Computed values

DFT (r2SCAN) run on diamond cubic silicon, oxygen–nitrogen defect pair (Oᵢ–Nᵢ), charge -1, Cs symmetry, local vibrational mode: the 2nd highest of 5 finished: harmonic vibrational frequency = 962 cm^-1, vibrational wavenumber in the harmonic approximation using a cell with 64 sites and a single k point = 971 cm^-1, harmonic vibrational frequency with ¹⁸O substituted for ¹⁶O at the defect O atom = 957 cm^-1, harmonic LVM frequency (defect nitrogen as ¹⁵N instead of ¹⁴N) = 937 cm^-1